Compound; Symmetry; System; Functional; Result
YCo2P2; P4/nmm; -; PBEsol; ΔEf -1.13 eV atom⁻¹
HfCo₂P₂ (10-11); P-3m1; 13.9 Å thin film; r2SCAN; electron work function 4.36 eV